{"compound": "As on a Si site at the Σ5 (310)[001] symmetric tilt grain boundary of CaF2-type NiSi2", "system": "one solute per 0.92 nm² of GB, occupying the most loosely packed Si site", "method": "r2SCAN", "remark": "not checked against measurements", "ΔE_seg from a substitutional site in bulk NiSi2 (negative = attractive) [eV]": -0.65}
{"compound": "a-Si3N4 surface bearing 4.3 NH2 groups and 4.3 NH groups per nm²", "system": "HfCl4 adsorbed on a full inhibitor layer of acetic acid (bound by AcOH + NH2* → C2H3O2* + NH3; 4.3 per nm²), less one molecule per cell,, 1.16 nm² of surface per supercell", "method": "optB88-vdW//r2SCAN+rVV10", "remark": "not checked against measurements; one patch of a glass that a learned potential made; the slab has a lower form", "molecular adsorption energy, E(surface + molecule) − E(surface) − E(molecule) [eV]": -2.05}
{"compound": "bcc Mo(001) / 4 atomic planes of rock-salt TiN(001) / bcc Mo(001) junction", "system": "ordered bottom → top, strained ≤2.6%, close-packed directions in parallel", "method": "r2SCAN", "remark": "this method missed its lab check; an idealized interface; it has moments that may be an artifact", "work of adhesion between the TiN and the upper Mo [J/m²]": 4.86}
{"compound": "COH/ScSi(010) (Sc/Si-terminated, axis convention c < a < b)", "method": "rev-vdW-DF2", "remark": "the program warned about an electronic state; some starts fell apart, so it may be short-lived", "shortest C–Si bond length between adsorbate and surface [Å]": 1.84, "shortest C–Sc bond length between adsorbate and surface [Å]": 2.39, "shortest O–Sc bond length between adsorbate and surface [Å]": 2.38, "C–O bond distance in the adsorbate [Å]": 1.66, "O–H bond distance in the adsorbate [Å]": 0.97}
{"compound": "gas-phase reaction Ir(acac)3 + HF → IrF(acac)2 + Hacac", "system": "acac: acetylacetonato", "method": "ωB97M(2)//PBE0-D3(BJ)", "remark": "not checked against measurements", "enthalpy change of the reaction at 298 K [kJ/mol]": 192.8}
{"compound": "reaction Cu(hfac)2* + H* → Cu(hfac)* + Hhfac* on Al-terminated θ-CuAl2(001)", "system": "Hhfac: hexafluoroacetylacetone (enol), hfac: hexafluoroacetylacetonate", "method": "r2SCAN+rVV10//rev-vdW-DF2", "remark": "this method puts whole depositions too far uphill", "reaction energy E_rxn, non-interacting separate adsorbates [eV]": -0.55}
{"compound": "β-Mo2N (001) surface without adsorbates", "method": "PBEsol on r2SCAN+rVV10 geometries", "work function Φ [eV]": 3.91}
{"compound": "amorphous InGaZnO4", "system": "O atom (bonded to 1 In and 3 Zn; 2.92 Å from the defect) at an O vacancy (charge 0; the missing O was bonded to 2 Ga and 1 Zn; nearest metals Ga at 1.6 Å, Zn at 1.6 Å, Ga at 1.7 Å, Zn at 3.1 Å and In at 3.3 Å)", "method": "r2SCAN", "remark": "not checked against measurements; a learned potential made the glass; with the core hole its sign may differ", "O 1s XPS binding energy shift (initial-state approximation) referenced to the mean of all O sites in the defect-free film [eV]": 0.13, "defect-induced initial-state shift in the O 1s binding energy of the same atom [eV]": 0.08}
{"compound": "β-ZrF4(100)", "system": "ligand transfer F* + CCl4 → Cl* + CFCl3, which hands Cl to a top Zr atom (originally bonded to 6 F), 1.54 nm² cell", "method": "transition-state theory on HSE06-D3(BJ)//r2SCAN+rVV10", "remark": "r2SCAN+rVV10 missed its lab check on barriers", "lg(r/s⁻¹) per free surface site at 150 °C, starting from the gas at a pressure of 1 Torr": -1.6, "lg(r/s⁻¹) per free surface site at 250 °C, starting from the gas at a pressure of 1 Torr": -1.0, "lg(r/s⁻¹) per free surface site at 350 °C, starting from the gas at a pressure of 1 Torr": -0.6, "log10 k (k in s⁻¹) at 150 °C, starting from the adsorbed state": 4.8, "log10 k (k in s⁻¹) at 250 °C, starting from the adsorbed state": 6.3, "log10 k (k in s⁻¹) at 350 °C, starting from the adsorbed state": 7.3}
{"compound": "hydroxylated m-ZrO2(-111) with 4.5 bridging OH/nm²", "system": "reaction BuPO3H2 → O2P(OH)Bu* + H* (by O-H scission; BuPO3H2 = butylphosphonic acid), 1.33 nm² slab cell, gas phase at 10 Pa", "method": "transition-state theory on ωB97M-V//r2SCAN+rVV10", "remark": "r2SCAN+rVV10 missed its lab check on sticking probabilities; a lower path may exist; includes a rearrangement of the surface; the product can fall back, so it assumes a further step that takes 1 s; the product is barely a minimum", "log10(r_net / s⁻¹) per site at 150 °C, competing reactions neglected": 0.1, "log10(r_net / s⁻¹) per site at 250 °C, competing reactions neglected": 0.1, "log10(r_net / s⁻¹) per site at 350 °C, competing reactions neglected": 0.1, "log10(r_net / s⁻¹) per site at 450 °C, competing reactions neglected": 0.0}
{"compound": "wurtzite AlN with Gd on 33.3% of the cation sites", "system": "(0001) film at +3% biaxial strain, one quasi-random Al32Gd16N48 cell", "method": "HSE06 on r2SCAN+rVV10 geometries", "remark": "this method missed its lab check; 4f levels left out", "theoretical band gap E_g (counting any defect levels) [eV]": 3.44}
{"compound": "P4mm PbTiO3(001) slab between two SrO-terminated SrRuO3(001) electrodes held at the same potential", "system": "17 cation planes thick, ending in TiO2, cubic perovskite SrRuO3 strained to fit the film, abrupt single-domain model, with Zr in place of all the outermost cations at its top interface, at the top electrode", "method": "r2SCAN+rVV10", "remark": "this method missed its lab check; sensitive to spin; a band edge is near the Fermi level in r2SCAN+rVV10, so carriers may spill into the film; carriers spilled into the film in r2SCAN+rVV10, so barriers and fields reflect a pinned band edge, not the interface; includes any change in the interface's bonding", "Φ_n(P away from electrode) − Φ_n(P toward electrode) [eV]": 0.73, "change in electron barrier height on polarisation reversal (away from the electrode minus towards it, rescaled to a thick film) [eV]": 1.06, "effective interfacial screening length [Å]": 0.051}
{"compound": "nitrogen substituting for oxygen in amorphous indium gallium oxide with In:Ga = 2:1", "system": "E_F at CBM, vs. ½N2 and ½O2, original O-site coordination: 1 Ga (1.85 Å) + 2 In (2.07, 2.11 Å)", "method": "HSE06", "remark": "a learned potential made the glass; not checked against measurements, and a related check on crystals missed; one site in one model; may include the glass's own relaxation", "formation energy in charge state +1 [eV]": 5.90, "formation energy in charge state -1 [eV]": 4.21}
{"compound": "hexagonal MoC (molybdenum monocarbide)", "space_group": "P-6m2", "system": "hydrogen interstitial (H_i), most stable position, H coordination: 3 Mo + 6 C, H source: H2(g)", "method": "RPBE on rescaled r2SCAN geometries", "remark": "not checked against measurements", "solution energy without ZPE correction [eV]": 0.76, "E_sol incl. r2SCAN ZPE [eV]": 0.89}
{"compound": "(30-32)[1-210] symmetric tilt grain boundary in AlB2-type TiB2", "method": "r2SCAN", "remark": "not checked against measurements", "grain boundary formation energy [J/m²]": 2.737, "GB excess volume per unit area [Å]": 0.02}
{"compound": "(10-10)-oriented GaN with one Ga–OH bond per surface Ga and one N–H bond per surface N", "system": "etch step *Ga + *OH + HBr(g) → *Ga-Br + H2O(g) (HBr turning OH into H2O), simulation box with 0.99 nm² in-plane area", "method": "RPBE//r2SCAN+rVV10", "remark": "not checked against measurements", "net energy change from isolated reactants to isolated products [eV]": -0.53, "reaction energy from separated reactants to adsorbed products [eV]": -0.73, "desorption energy of the gas-phase product [eV]": 0.20}